{"compound": "substrate-free HfO2 film 4 cation layers thick, cut parallel to the (001) plane of the tetragonal P42/nmc crystal", "system": "indexed on a 3.6 × 3.6 × 5.2 Å cell, with 2 × (O replaced by 2 F) on each face per 25 Å² cell", "method": "r2SCAN+rVV10", "remark": "not checked against measurements; the film left that phase as it relaxed, and what it became depends on the search", "percent change in the distance between cation planes 1 and 2 with respect to the bulk (counting inward from each surface and averaging the two) [%]": 5.0, "percent change in the distance between cation planes 2 and 3 with respect to the bulk (counting inward from each surface and averaging the two) [%]": -7.3}
{"compound": "a free-standing (001) film of 2 cation layers cut from antipolar orthorhombic (Pbca) ZrO2", "system": "indexed on a 10.1 × 5.3 × 5.1 Å cell, bare", "method": "r2SCAN+rVV10", "remark": "this method missed its lab check; the film left that phase as it relaxed, and what it became depends on the search", "percent change in the distance between cation planes 1 and 2 with respect to the bulk (counting inward from each surface and averaging the two) [%]": 9.3}